DFT results

NaSbP2S6 (P21) by r²SCAN -> rigidity modulus 10 GPa, Young's modulus of elasticity 24 GPa